Computed values

| crystal | system | theory | remark | net Rh growth per cycle (100 °C) [atoms/nm²] | net Rh growth per cycle (200 °C) [atoms/nm²] | net Rh growth per cycle (300 °C) [atoms/nm²] | net Rh growth per cycle (400 °C) [atoms/nm²] |
|---|---|---|---|---|---|---|---|
| Rh(C2H4)2(acac)/O3 thermal ALD of Rh on Rh(111) with an additional H2 pulse at the end of each cycle | doses: 10 Pa for 2 s then 100 Pa for 10 s then 100 Pa for 10 s, with 5 s purges, acac: acetylacetonate | a mean-field microkinetic model on optB88-vdW//rev-vdW-DF2 (worse than guessing on published processes) | this model missed its lab check; the model has no sink for the precursor's carbon, so any that stays limits growth; self-limited growth | 2.1 | 2.3 | 2.2 | 3.0 |